At the HSE06 level, Rb2TeO4 [I4/mmm] (remark: doubtful: two programs disagree under PBEsol) shows a computed band gap of 2.9 eV.

According to HSE06, NaGaSnS4 [I-4] has a computed band gap of 3.5 eV.

At the r2SCAN level, TlLiCl2 [Cmcm, #63] shows an average volume per atom of 26 Å^3/atom.

At the HSE06 level, V5Si [Cmmm] shows a density of states N(E) averaged over approximately E_F ± 0.2 eV of 0.503 states/eV per atom.

According to PBEsol, Al5InAs3Sb3 [P3m1, #156] ((11-20) in-plane biaxial strain of -1.5%) (remark: without LO-TO splitting) has a highest phonon wavenumber at q = 0 (without LO–TO splitting) of 375 cm-1.

At the OFR2 level, Cu4Pd [I4/m, #87] (+1.5% strain applied along the [001] axis) shows a computed band gap of 0.0 eV.

At the PBEsol level, Al4NPAs2 [I-4, #82] shows a Debye temperature from elastic constants of 481.6 K.

At the PBEsol level, PtMo3 [P2/m, #10] shows a density of states N(E) averaged over approximately E_F ± 0.4 eV of 0.842 states/eV per atom.

According to SevenNet-0+D3(BJ) (machine-learned potential), HfBaAs2O8 [C2/m, #12] has a formation enthalpy of -2.3 eV atom⁻¹.

According to PBEsol+SOC, WVNbTi [F-43m, #216] ((001) in-plane biaxial strain of -1.5%) has a density of states N(E) averaged over approximately E_F ± 0.2 eV of 1.643 states/eV per atom and a mean carrier speed at the Fermi energy of 3.782 10⁵ m/s.

According to r2SCAN, In3PS3 [Cm, #8] has a computed direct band gap of 1.028 eV.

At the r2SCAN level, InGa5As6 [P31m] (+1.5% uniaxial strain along [11-20]) shows an average volume per atom of 24 Å^3/atom.